compound	system	theory	remark	result
reaction Ir(C2H4)2(Cp)* → Ir(C2H4)2* + (Cp)* on Ir(211) precovered with 1.6 (Cp) per nm²	1.82 nm² cell	optB88-vdW//rev-vdW-DF2	the same calculation in rev-vdW-DF2 missed its lab check on clean surfaces' barriers; the barrier may be too high, as the path starts above the reactants' lowest state; the saddle has no imaginary mode on a rigid slab	transition-state energy relative to the gas-phase reactant -2.46 eV; transition-state energy relative to that on the clean surface, both referenced to the gas phase 2.24 eV
reaction Ru(CH2CHCH2)2(cod)* → Ru(CH2CHCH2)(CH2CHCH)(cod)* + H* on Ru(0001) precovered with 1.9 CH2CHCH2 per nm²	1.59 nm² cell, cod: 1,5-cyclooctadiene	r2SCAN+rVV10//rev-vdW-DF2	the same calculation in rev-vdW-DF2 missed its lab check on clean surfaces' barriers; any barrier to entering the layer is left out	transition-state energy relative to the gas-phase reactant -1.47 eV